DFT results

Task: estimate the the study of adsorption in HSE06 (starting from r2SCAN's structures) result for the (100) surface of CuGaSi2P4 in I-4 (slab: large) (remark: at this coverage).
Answer: HSE06 adsorption energy of H -0.08 eV

Q: What does the study of adsorption in HSE06 (starting from r2SCAN's structures) give for an orthorhombic CaAgTlIn(001) slab in No. 62?
A: The HSE06 adsorption energy of H is 0.10 eV, the CO adsorption energy (HSE06) is -0.47 eV and the HSE06-calculated ΔE_H* − ΔE_CO* is 0.57 eV.

Task: estimate the the study of adsorption in HSE06 (starting from r2SCAN's structures) result for the (010) surface plane of orthorhombic ZrSi2 (zirconium disilicide) in No. 63.
Answer: HSE06 adsorption energy of H -0.33 eV, HSE06 adsorption energy of N -0.75 eV and E_ads(H) − E_ads(N) (HSE06) 0.42 eV

Q: What does the study of adsorption in HSE06 (starting from r2SCAN's structures) give for a cubic Zr3TaN4(100) slab in No. 221?
A: The HSE06 adsorption energy of H is -0.71 eV, the HSE06 adsorption energy of N is 0.22 eV and the E_ads(H) − E_ads(N) (HSE06) is -0.92 eV.

Task: estimate the the study of adsorption in HSE06 (starting from r2SCAN's structures) result for a monoclinic K3NaFe2O8(001) slab in No. 15.
Answer: HSE06 adsorption energy of H -1.19 eV

Task: estimate the the study of adsorption in HSE06 (starting from r2SCAN's structures) result for a tetragonal ScHf2CN2(001) slab in No. 129.
Answer: HSE06 adsorption energy of H -0.08 eV

Q: What does the study of adsorption in HSE06 (starting from r2SCAN's structures) give for the (010) surface plane of orthorhombic SiC (carborundum) in No. 39 (slab: large)?
A: The HSE06 adsorption energy of H is -0.72 eV.

Q: What does the study of adsorption in HSE06 (starting from r2SCAN's structures) give for the (100) surface of TaVSiO7 in P213?
A: The HSE06 adsorption energy of H is -2.67 eV.

Q: What does the study of adsorption in HSE06 (starting from r2SCAN's structures) give for an orthorhombic Si7C5(010) slab in No. 26 (slab: large)?
A: The HSE06 adsorption energy of H is -1.14 eV.

Task: estimate the the study of adsorption in HSE06 (starting from r2SCAN's structures) result for a wurtzite-derived Zn3MoN4(010) slab (slab: large).
Answer: HSE06 adsorption energy of H 0.09 eV

Task: estimate the the study of adsorption in HSE06 (starting from r2SCAN's structures) result for an orthorhombic Ba2TiS4(001) slab in No. 62 (slab: large).
Answer: HSE06 adsorption energy of H 0.80 eV

Q: What does the study of adsorption in HSE06 (starting from r2SCAN's structures) give for a tetragonal Zr2Ge2PS(001) slab in No. 129?
A: The HSE06 adsorption energy of H is 0.86 eV, the CO adsorption energy (HSE06) is -0.41 eV and the HSE06-calculated ΔE_H* − ΔE_CO* is 1.27 eV.